PBEsol on r²SCAN geometries run on Si₃Ti₅ (P6₃/mcm), Be solute, chemical potentials bounded by the elemental phases or spontaneous vacancy formation, competing compounds not considered (remark: the same calculation in r2SCAN missed its lab check; this route is in doubt) finished: equilibrium activation energy for diffusion by the Ti vacancy mechanism, relative to its most stable site (Ti-rich limit) = 7.23 eV, Q (V_Ti mechanism, equilibrium, Si-rich, from the most stable site) = 4.05 eV
PBEsol on r²SCAN geometries run on B₂Ti (P6/mmm), Ir solute, chemical potentials bounded by the elemental phases or spontaneous vacancy formation, competing compounds not considered (remark: the same calculation in r2SCAN missed its lab check; may not be converged with the cell's size; this route is in doubt) finished: equilibrium activation energy for diffusion by the Ti vacancy mechanism, relative to its most stable site (Ti-rich limit) = 10.67 eV, Q (V_Ti mechanism, equilibrium, B-rich, from the most stable site) = 7.06 eV
r2SCAN run on TiSi (Pnma), dissolved Ta, rich limits set by the pure elements or spontaneous vacancies, ignoring other compounds (remark: this method missed its lab check) finished: equilibrium activation energy for diffusion by the Ti vacancy mechanism, relative to its most stable site (Ti-rich limit) = 7.39 eV, Q (V_Ti mechanism, equilibrium, Si-rich, from the most stable site) = 5.78 eV